DFT results

interstitial H in amorphous In-Sn-Zn oxide (In:Sn:Zn = 3:1:2), 145-atom sample no. 4, Fermi level at the conduction band minimum, against ½H2 by HSE (remark: a learned potential made the glass; not checked against measurements) => lowest defect formation energy over all sites, charge state +1 -1.17 eV, formation energy at the most stable site in charge state -1 (hydride only at charge -1) 1.12 eV, energy of formation at the most favourable site as a hydroxyl group with two neighbouring trapped electrons (charge -1) -0.05 eV
interstitial hydrogen in amorphous indium zinc oxide (In:Zn = 1:1), Δμ = 0 relative to ½H2, E_F = CBM, sample 7 with 162 atoms by HSE06 (relaxed in HSE06) (remark: a learned potential made the glass; not checked against measurements) => lowest defect formation energy over all sites, charge state +1 -1.41 eV, formation energy at the most stable site in charge state -1 (hydride only at charge -1) 0.84 eV
an O vacancy in amorphous InGaZnO4 of low density (5.53 g/cm³), 168-atom sample no. 5, Fermi level at the conduction band minimum, against ½O2 by HSE (remark: a learned potential made the glass; not checked against measurements) => lowest defect formation energy over all sites, charge state 0 2.55 eV
an O vacancy in amorphous In-Ga-Zn oxide (In:Ga:Zn = 2:3:1), 174-atom sample no. 7, Fermi level at the conduction band minimum, against ½O2 by r²SCAN (remark: a learned potential made the glass; not checked against measurements) => lowest defect formation energy over all sites, charge state +2 1.87 eV, lowest defect formation energy over all sites, charge state 0 2.79 eV
oxygen vacancy in amorphous In–Ga–Zn–O (In:Ga:Zn = 1:4:1), Δμ = 0 relative to ½O2, E_F = CBM, sample 1 with 174 atoms by DD-PBE0 (remark: a learned potential made the glass; not checked against measurements; corrected for the glass's own relaxation) => lowest defect formation energy over all sites, charge state 0 2.80 eV
a-In-Ga-Zn-O (In:Ga:Zn = 3:2:1) containing an H_i defect, Δμ = 0 relative to ½H2, E_F = CBM, sample 6 with 174 atoms by r²SCAN (remark: a learned potential made the glass; not checked against measurements; the trap may ionise in a larger cell) => energy of formation at the most favourable site as a hydroxyl group with two neighbouring trapped electrons (charge -1) 0.35 eV
a-In-Ga-Zn-O (In:Ga:Zn = 2:1:2) containing an H_i defect, Δμ = 0 relative to ½H2, E_F = CBM, sample 7 with 161 atoms by HSE (remark: a learned potential made the glass; not checked against measurements) => lowest defect formation energy over all sites, charge state +1 -1.37 eV, formation energy at the most stable site in charge state -1 (hydride only at charge -1) 0.79 eV
a-In-Ga-Zn-O (In:Ga:Zn = 3:1:2) containing an H_i defect, Δμ = 0 relative to ½H2, E_F = CBM, sample 5 with 168 atoms by r²SCAN (remark: a learned potential made the glass; not checked against measurements) => lowest defect formation energy over all sites, charge state +1 -1.32 eV, formation energy at the most stable site in charge state -1 (hydride only at charge -1) 1.00 eV
an O vacancy in amorphous Ga2O3, 180-atom sample no. 8, Fermi level at the conduction band minimum, against ½O2 by HISS (remark: a learned potential made the glass; not checked against measurements) => lowest defect formation energy over all sites, charge state +2 5.41 eV, lowest defect formation energy over all sites, charge state 0 3.29 eV
interstitial hydrogen in amorphous gallium zinc oxide (Ga:Zn = 2:1), Δμ = 0 relative to ½H2, E_F = CBM, sample 7 with 168 atoms by r²SCAN (remark: a learned potential made the glass; not checked against measurements; includes a lasting rearrangement of the glass) => energy of formation at the most favourable site as a hydroxyl group with two neighbouring trapped electrons (charge -1) 0.21 eV
interstitial hydrogen in amorphous gallium zinc oxide (Ga:Zn = 1:2), Δμ = 0 relative to ½H2, E_F = CBM, sample 1 with 156 atoms by HSE (remark: a learned potential made the glass; not checked against measurements) => lowest defect formation energy over all sites, charge state +1 -0.41 eV, formation energy at the most stable site in charge state -1 (hydride only at charge -1) 0.12 eV, energy of formation at the most favourable site as a hydroxyl group with two neighbouring trapped electrons (charge -1) 0.12 eV
a-In-Ga-Zn-O (In:Ga:Zn = 3:1:1) containing an H_i defect, Δμ = 0 relative to ½H2, E_F = CBM, sample 5 with 168 atoms by DD-PBE0 (remark: a learned potential made the glass; not checked against measurements) => lowest defect formation energy over all sites, charge state +1 -0.85 eV, formation energy at the most stable site in charge state -1 (hydride only at charge -1) 0.46 eV
interstitial H in amorphous In-Ga-Zn oxide (In:Ga:Zn = 1:1:4), 156-atom sample no. 2, Fermi level at the conduction band minimum, against ½H2 by HSE (remark: a learned potential made the glass; not checked against measurements) => lowest defect formation energy over all sites, charge state +1 -1.25 eV, formation energy at the most stable site in charge state -1 (hydride only at charge -1) 0.76 eV
interstitial hydrogen in amorphous indium zinc oxide (In:Zn = 5:1), Δμ = 0 relative to ½H2, E_F = CBM, sample 1 with 174 atoms by DD-PBE0 (remark: a learned potential made the glass; not checked against measurements; includes a lasting rearrangement of the glass) => energy of formation at the most favourable site as a hydroxyl group with two neighbouring trapped electrons (charge -1) -0.16 eV
interstitial hydrogen in amorphous indium zinc oxide (In:Zn = 2:1), Δμ = 0 relative to ½H2, E_F = CBM, sample 5 with 168 atoms by r²SCAN (remark: a learned potential made the glass; not checked against measurements) => lowest defect formation energy over all sites, charge state +1 -1.68 eV, formation energy at the most stable site in charge state -1 (hydride only at charge -1) 0.82 eV
a-In-Ga-Zn-O (In:Ga:Zn = 1:1:2) containing an H_i defect, Δμ = 0 relative to ½H2, E_F = CBM, sample 8 with 162 atoms by HSE06 (relaxed in HSE06) (remark: a learned potential made the glass; not checked against measurements) => lowest defect formation energy over all sites, charge state +1 -0.83 eV, formation energy at the most stable site in charge state -1 (hydride only at charge -1) 0.62 eV
an O vacancy in amorphous In2O3, 180-atom sample no. 4, Fermi level at the conduction band minimum, against ½O2 by r²SCAN (remark: a learned potential made the glass; not checked against measurements) => lowest defect formation energy over all sites, charge state +2 1.05 eV
a-In-Ga-Zn-O (In:Ga:Zn = 1:2:1) containing an H_i defect, Δμ = 0 relative to ½H2, E_F = CBM, sample 2 with 171 atoms by HISS (remark: a learned potential made the glass; not checked against measurements) => lowest defect formation energy over all sites, charge state +1 -0.56 eV, formation energy at the most stable site in charge state -1 (hydride only at charge -1) 0.19 eV
a-In-Ga-Zn-O (In:Ga:Zn = 5:1:6) containing an H_i defect, Δμ = 0 relative to ½H2, E_F = CBM, sample 3 with 162 atoms by DD-PBE0 (remark: a learned potential made the glass; not checked against measurements) => lowest defect formation energy over all sites, charge state +1 -1.08 eV, formation energy at the most stable site in charge state -1 (hydride only at charge -1) 0.50 eV
interstitial hydrogen in amorphous gallium zinc oxide (Ga:Zn = 5:1), Δμ = 0 relative to ½H2, E_F = CBM, sample 1 with 174 atoms by r²SCAN (remark: a learned potential made the glass; not checked against measurements; includes a lasting rearrangement of the glass) => energy of formation at the most favourable site as a hydroxyl group with two neighbouring trapped electrons (charge -1) 0.50 eV
oxygen vacancy in amorphous In–Zn–O (In:Zn = 1:3), mean over samples, Fermi level at the conduction band minimum, against ½O2 by HSE (remark: a learned potential made the glass; not checked against measurements) => lowest defect formation energy over all sites, charge state +2 1.70 eV, lowest defect formation energy over all sites, charge state 0 2.40 eV
oxygen vacancy in amorphous In–Ga–Zn–O (In:Ga:Zn = 2:1:1), Δμ = 0 relative to ½O2, E_F = CBM, sample 4 with 171 atoms by HSE06 (relaxed in HSE06) (remark: a learned potential made the glass; not checked against measurements; corrected for the glass's own relaxation) => lowest defect formation energy over all sites, charge state +2 1.89 eV
interstitial hydrogen in amorphous indium gallium oxide (In:Ga = 3:1), Δμ = 0 relative to ½H2, E_F = CBM, sample 8 with 180 atoms by HSE (remark: a learned potential made the glass; not checked against measurements) => lowest defect formation energy over all sites, charge state +1 -1.58 eV, formation energy at the most stable site in charge state -1 (hydride only at charge -1) 1.29 eV